DFT results

Task: estimate the r²SCAN result for an O atom (bonded to 1 Ga and 2 Zn; 3.61 Å from the defect) at an O vacancy (charge 0; the missing O was bonded to 3 In and 1 Zn; nearest metals In at 1.4 Å, In at 2.0 Å, In at 2.7 Å, Zn at 2.7 Å and Ga at 3.1 Å) in amorphous InGaZnO4 (cooled at 3 K/ps) (remark: such values missed their lab check; a learned potential made the glass; it may ionize in a larger cell).
Answer: quadrupole coupling C_Q of ¹⁷O 4.82 MHz and field-gradient asymmetry η 0.46